Task: estimate the rev-vdW-DF2 result for bismuth substituting for tellurium (BiTe) (next to 3 Mo) in TiMoTe4 [P-6m2] (1/16 substitution).
Answer: ΔE_sub 1.24 eV

Task: estimate the DFT (PBE) result for NaAgTiWO6 [R3].
Answer: heat of formation -2.06 eV per atom